| Formula | Space group | Case | Theory | Result |
|---|---|---|---|---|
| tetragonal BaLa2ZnO5 | I4/mcm, #140 | lithium-on-zinc substitution (LiZn) | r2SCAN with HSE06 band edges | luminescence band width at 300 K for capture of an electron by the defect with charge 0 0.68 eV |
| monoclinic BaY4Si5O17 | P2_1/m, #11 | vacancy on the barium sublattice (VBa) | r2SCAN with HSE06 band edges | luminescence band width at 300 K for capture of an electron by the defect with charge -1 0.79 eV |